{"formula": "alpha-tin monoxide", "sg": "P4/nmm", "case": "2D sheet, thickness of 3 layers", "observed": "SnO (P4/nmm): electron affinity 3.8 eV (printed film about 4 nm thick, UPS)", "xc": "r2SCAN+D3(BJ)", "electron affinity [eV]": 3.75}